{"compound": "monoclinic C₆H₁₁NO₃S", "space_group": "C2, no. 5", "method": "r²SCAN+rVV10", "energy spacing of the two uppermost valence bands [eV]": 0.24}